Calculated properties

[r2SCAN] HfNi5Sb [P4/mmm]: Hf 5d projected DOS at the Fermi level (states/eV per Hf atom) = 0.23, Ni 3d projected DOS at the Fermi level (states/eV per Ni atom) = 0.43, Sb 5s projected DOS at the Fermi level (states/eV per Sb atom) = 0.091, Sb 5p projected DOS at the Fermi level (states/eV per Sb atom) = 0.34
[r2SCAN+rVV10] Au5Sb4 [I4/m]: Au 5d projected DOS at the Fermi level (states/eV per Au atom) = 0.13, Sb 5s projected DOS at the Fermi level (states/eV per Sb atom) = 0.047, Sb 5p projected DOS at the Fermi level (states/eV per Sb atom) = 0.70
[r2SCAN+rVV10] Cs2PaI8 [C2/m]: Pa 6d projected DOS at the Fermi level (states/eV per Pa atom) = 0.00, Pa 5f projected DOS at the Fermi level (states/eV per Pa atom) = 1.53, I 5p projected DOS at the Fermi level (states/eV per I atom) = 0.077
[r2SCAN+rVV10] K7ZrP4 [Pmn2_1]: Zr 4d projected DOS at the Fermi level (states/eV per Zr atom) = 0.045, P 3p projected DOS at the Fermi level (states/eV per P atom) = 2.19
[r2SCAN+U] Ni2Rh3O8 [C2/m]: Ni 3d projected DOS at the Fermi level (states/eV per Ni atom) = 0.18, Rh 4d projected DOS at the Fermi level (states/eV per Rh atom) = 0.83, O 2p projected DOS at the Fermi level (states/eV per O atom) = 0.28
[r2SCAN] NiRuZnSn [F-43m]: Ni 3d projected DOS at the Fermi level (states/eV per Ni atom) = 0.59, Ru 4d projected DOS at the Fermi level (states/eV per Ru atom) = 0.75, Zn 3d projected DOS at the Fermi level (states/eV per Zn atom) = 0.009, Sn 5s projected DOS at the Fermi level (states/eV per Sn atom) = 0.021, Sn 5p projected DOS at the Fermi level (states/eV per Sn atom) = 0.27
[r2SCAN] TiZn2In [P4/mmm]: Ti 3d projected DOS at the Fermi level (states/eV per Ti atom) = 1.26, Zn 3d projected DOS at the Fermi level (states/eV per Zn atom) = 0.010, In 5s projected DOS at the Fermi level (states/eV per In atom) = 0.006, In 5p projected DOS at the Fermi level (states/eV per In atom) = 0.15
[r2SCAN] NbZn5 [Cmmm]: Nb 4d projected DOS at the Fermi level (states/eV per Nb atom) = 0.96, Zn 3d projected DOS at the Fermi level (states/eV per Zn atom) = 0.010
[r2SCAN] Y3Ir2Pd [Cmmm]: Y 4d projected DOS at the Fermi level (states/eV per Y atom) = 0.33, Ir 5d projected DOS at the Fermi level (states/eV per Ir atom) = 0.29, Pd 4d projected DOS at the Fermi level (states/eV per Pd atom) = 0.17
[r2SCAN] LaPtGa4 [Cmcm]: La 5d projected DOS at the Fermi level (states/eV per La atom) = 0.33, La 4f projected DOS at the Fermi level (states/eV per La atom) = 0.11, Pt 5d projected DOS at the Fermi level (states/eV per Pt atom) = 0.15, Ga 4s projected DOS at the Fermi level (states/eV per Ga atom) = 0.044, Ga 4p projected DOS at the Fermi level (states/eV per Ga atom) = 0.21
[r2SCAN] Zr3SnC [Cmcm]: Zr 4d projected DOS at the Fermi level (states/eV per Zr atom) = 0.69, Sn 5s projected DOS at the Fermi level (states/eV per Sn atom) = 0.011, Sn 5p projected DOS at the Fermi level (states/eV per Sn atom) = 0.14, C 2p projected DOS at the Fermi level (states/eV per C atom) = 0.061
[r2SCAN] V2Co3B2 [Cmmm]: V 3d projected DOS at the Fermi level (states/eV per V atom) = 0.77, Co 3d projected DOS at the Fermi level (states/eV per Co atom) = 0.66, B 2p projected DOS at the Fermi level (states/eV per B atom) = 0.048
[r2SCAN] Nb5Ru6Ge [Immm]: Nb 4d projected DOS at the Fermi level (states/eV per Nb atom) = 0.83, Ru 4d projected DOS at the Fermi level (states/eV per Ru atom) = 0.62, Ge 4s projected DOS at the Fermi level (states/eV per Ge atom) = 0.075, Ge 4p projected DOS at the Fermi level (states/eV per Ge atom) = 0.29
[r2SCAN] Rh2NbIn [Fm-3m]: Rh 4d projected DOS at the Fermi level (states/eV per Rh atom) = 0.96, Nb 4d projected DOS at the Fermi level (states/eV per Nb atom) = 1.32, In 5s projected DOS at the Fermi level (states/eV per In atom) = 0.018, In 5p projected DOS at the Fermi level (states/eV per In atom) = 0.27
[r2SCAN] CaLa2Co2 [Cmmm]: Ca 3d projected DOS at the Fermi level (states/eV per Ca atom) = 0.56, La 5d projected DOS at the Fermi level (states/eV per La atom) = 0.55, La 4f projected DOS at the Fermi level (states/eV per La atom) = 0.049, Co 3d projected DOS at the Fermi level (states/eV per Co atom) = 0.32
[r2SCAN] CaB2C2 [P4/mbm]: Ca 3d projected DOS at the Fermi level (states/eV per Ca atom) = 0.12, B 2p projected DOS at the Fermi level (states/eV per B atom) = 0.072, C 2p projected DOS at the Fermi level (states/eV per C atom) = 0.13